First-principles data

Task: estimate the N12 result for rhombohedral Al3InN8Sc4 (R3m, #160).
Answer: directionally averaged hole effective mass (harmonic mean) 0.596 m_0

Q: What does HSE06 give for tetragonal Ni2PdPt (P4/mmm, #123)?
A: The wavenumber of the lowest-lying optical phonon at the Brillouin zone centre (negative if imaginary) is 128.8 cm⁻¹.

Q: What does r²SCAN give for CsRb2ReO4 (I-4) (+0.8% biaxial strain in the (001) plane)?
A: The total (electronic + ionic) dielectric constant is 8.4.

Task: estimate the r²SCAN result for monoclinic C3GeSi3Sn (Pm, #6).
Answer: ΔEf 0.23 eV atom⁻¹

Q: What does r²SCAN give for tetragonal Pt6TiZn (P4/mmm, #123)?
A: The calculated electronic band gap is 0.00 eV.

Task: estimate the PBEsol result for monoclinic ClF2Rb (C2/m, #12) (remark: doubtful).
Answer: a-axis lattice constant 8.024 angstrom and length of lattice vector c 5.574 angstrom

Task: estimate the r²SCAN result for monoclinic Ag2GeHgSSe3 (Cm, #8).
Answer: volume per atom 25.6 Å³/atom

Q: What does r²SCAN give for Ni2AuSn (Fm-3m) (remark: without LO-TO splitting)?
A: The ω_max(Γ) is 195 cm⁻¹.

Q: What does MACE-MPA-0 (machine-learned potential) give for orthorhombic BiO3Sb (Pna2_1, #33)?
A: The polycrystalline shear modulus in the Voigt-Reuss-Hill approximation is 17.15 GPa, the Hill-averaged Young's modulus is 39.31 GPa, the highest phonon frequency at q = 0 for the cell used in the calculation is 614.4 cm⁻¹, the energy of mixing ΔE_mix (reference states: Bi2O3 and Sb2O3, both in space group Pccn) is -9.898 meV atom⁻¹, the VRH Poisson's ratio is 0.146 and the speed of sound (longitudinal, polycrystalline) is 2.545 km/s.

Q: What does WC give for rhombohedral H2HfSe (R3m, #160)?
A: The me* is 0.30 m_0.

Task: estimate the rVV10 result for SnTiS2Se2 (P3m1) (at 8 GPa) (remark: without LO-TO splitting).
Answer: ω_max(Γ) 352 cm⁻¹

Task: estimate the r2SCAN+rVV10 result for hexagonal GeMgS2 (P6_3mc, #186) (remark: without LO-TO splitting).
Answer: ω_max(Γ) 391 cm⁻¹